{"compound": "Au₄Ge₃MgSr₂", "space_group": "P-4m2", "method": "r2SCAN", "formation energy [eV per atom]": -0.58}
{"compound": "AcCe₂NpO₈", "space_group": "Pmmm", "method": "r2SCAN", "volume [Å³ per atom]": 14.1}
{"compound": "CrMnZn₂", "space_group": "Pm", "method": "r2SCAN + spin-orbit coupling", "magnetic anisotropy constant [MJ/m³]": 0.41, "magnetic anisotropy energy [meV per magnetic atom]": 0.072}
{"compound": "CsI₄KRb₂", "space_group": "P2/m", "method": "r2SCAN+rVV10", "electrons per atom (filled shells, Cs 5p)": 6.0, "band centre from the valence band top (filled shells, Cs 5p) [eV]": -6.75, "electrons per atom (filled shells, Rb 4p)": 6.0, "band centre from the valence band top (filled shells, Rb 4p) [eV]": -9.41, "electrons per atom (filled shells, K 3p)": 6.0, "band centre from the valence band top (filled shells, K 3p) [eV]": -12.41}